Computed values

Calculations on As at the N position complexed with the Ga vacancy in wurtzite gallium mononitride (space group P63mc, no. 186) (charge -2, spin 1/2, about Cs symmetry, nucleus: Ga with 3 N at 1.95 to 1.97 Å and 1 As at 2.36 Å, 2.36 Å from the atom with the most spin, mean of 2 alike) with DD-PBE0 on HSE06 geometries yield a CQ(⁶⁹Ga) of 12.6 MHz and an integrated spin magnetization in the atom's Voronoi volume of 0.051 electrons.